DFT results

Task: estimate the r2SCAN+rVV10 result for EtSH adsorbed on amorphous Al2O3 with 7.2 OH per nm² (molecular adsorption, coverage 0.90 nm⁻²) (remark: one small patch, and a learned potential made the glass; the surface is metastable, as it has a lower form).
Answer: shortest interfacial S-Al bond, adsorbate S to substrate Al 2.56 angstrom

Task: estimate the r2SCAN+rVV10 result for COS on clean RuAl(110) (molecular adsorption, coverage 1.00 nm⁻²) (remark: at best metastable, as a reacted form is lower in r2SCAN+rVV10).
Answer: shortest interfacial S-Al bond, adsorbate S to substrate Al 2.45 angstrom, shortest interfacial S-Ru bond, adsorbate S to substrate Ru 2.41 angstrom, shortest interfacial C-Ru bond, adsorbate C to substrate Ru 1.98 angstrom, shortest interfacial O-Al bond, adsorbate O to substrate Al 1.92 angstrom, maximum change in S–C bond length upon adsorption 0.251 angstrom and maximum change in C–O bond length upon adsorption 0.151 angstrom